Simulation summary

sodium lithium zirconium oxide (Na$_{2}$Li$_{2}$ZrO$_{4}$) (C2/m, #12) / r2SCAN meta-GGA / mean high-frequency relative permittivity 3.073 / mean long-wavelength refractive index 1.753
SrMg$_{4}$SO$_{4}$ (C2/m, #12) / r2SCAN meta-GGA / mean high-frequency relative permittivity 3.621 / mean long-wavelength refractive index 1.903